Simulation summary

PBE+U predicts that MgFe3Cr8O16 (P-4m2) has an E_f of -2.3 eV atom⁻¹.
PW91 gives Ag₂Cl (silver chloride) (P3̄m1) an average DOS within approximately ±0.2 eV of the Fermi level of 0.160 states/eV per atom and an avg. Fermi velocity v_F of 9.226 10⁵ m/s.